First-principles data

WMnSrBaO6 (space group F-43m) | r2SCAN+U | maximum local magnetic moment 4.20 μB | μ_0M 0.00 T | magnetic energy difference ΔE = E_other − E_FM (lowest-energy other order) -11 meV per magnetic atom
HfIBr2 (space group Amm2) | HSEsol | calculated E_g 0.79 eV